Calculated properties

crystal & system & functional & remark & passivation reaction energy (negative if exothermic) exchanging atoms with F2 molecules and O2 molecules (Fermi level at mid-gap of Si) [eV] \\
\hline
O dangling bond (backed by one Si) with F in place of the O near the interface of SiO2 on Si(110) & within non-crystalline SiO$_{2}$, 5.8 Å from interface no. 1 & r2SCAN & one site in one model; not checked against measurements & -2.75 \\